Simulation summary

Task: estimate the DFT (r2SCAN) result for the (101)[010] symmetric tilt grain boundary in C11b WSi2 (T = 0 K, tension ⊥ GB, fixed transverse cell, 24-site bicrystal, min. width 3.2 Å, GB–GB distance 12 Å, E$_{cut}$ = 450 eV) (remark: not checked against measurements; usually a few % past an instability).
Answer: ideal tensile strength (the highest normal stress) 41.2 GPa

Q: What does CCSD(T)//ωB97X-D3(BJ) give for dissociative electron attachment to gas-phase TeCl(SH) producing TeCl⁻ and SH (remark: not checked against measurements)?
A: The thermochemical threshold energy at 0 K is -0.14 eV.

Task: estimate the HSE06-D3(BJ)//r²SCAN+rVV10 result for the reaction [C5H9O2]* + MoCl5 → Cl* + [C5H9O2]MoCl4 at a full inhibitor layer of pivalic acid (bound by tBuCOOH + OH* → C5H9O2* + H2O; 2.8 per nm²) on amorphous SiO$_2$ with 4.1 OH/nm² (1.45 nm² periodic slab model) (remark: not checked against measurements; an unconfirmed saddle; one patch of a glass that a learned potential made; the slab has a lower form).
Answer: transition-state energy (relative to the separated reactants) 0.10 eV and activation barrier (from the adsorbed state) 1.07 eV

Q: What does HSE06 ΔSCF on r²SCAN+rVV10 geometries give for an O atom (in Cl2OW; bonded to W, and to Si of the surface) of reacted WOCl4 (split into Cl2OW (on Si) and 2 × Cl (on Si)) on Si(100)-p(2×2) (clean, buckled dimers) (coverage 0.85 × 10¹⁴ cm⁻²) (remark: its lab check passed, but had no case like this; other products may be lower; less sure, as electrons probably drifted into a level that the hole pulls down)?
A: The core-level O 1s binding energy (from the vacuum level of the adsorbate-free surface, calibrated to one measured line) is 536.54 eV.

Q: What does PBE0-D3(BJ)//ωB97X-D3(BJ) give for gaseous Se(NHMe)2 (name: bis(methylamido)selenium) (remark: not checked against measurements; the ion is at best metastable)?
A: The adiabatic electron affinity (the anion is in loosely held pieces) is -0.23 eV and the anion vertical detachment energy (the anion is in loosely held pieces) is 2.02 eV.

Task: estimate the r²SCAN-D4//ωB97X-D3(BJ) result for the gas-phase ion-pair formation e⁻ + Cu(OH)(Me-amd) → Cu(OH)⁻ + Me-amd⁺ (rearranged) + e⁻ (Me-amd: N,N'-dimethylacetamidinato) (remark: not checked against measurements).
Answer: thermochemical threshold energy at 0 K 10.05 eV

Task: estimate the PBEsol on r²SCAN geometries result for the double Shockley stacking fault (6,2) on (0001) in SiC (P63mc) (4H polytype, Zhdanov numbers counted towards the Si face, under 2% tensile biaxial strain in the plane).
Answer: step in an electron's potential energy across the fault (going towards the cation face) -0.290 eV

Q: What does scalar-relativistic MP2 give for an isolated pair of neutral N and Y atoms (lowest electronic state found, head-on collision, by centre-of-mass energy) (remark: not checked against measurements)?
A: The distance of closest approach (at 1 eV) is 1.360 Å, the distance of closest approach (at 3 eV) is 1.311 Å, the distance of closest approach (at 10 eV) is 1.197 Å, the distance of closest approach (at 30 eV) is 1.038 Å, the distance of closest approach (at 100 eV) is 0.831 Å and the distance of closest approach (at 300 eV) is 0.626 Å.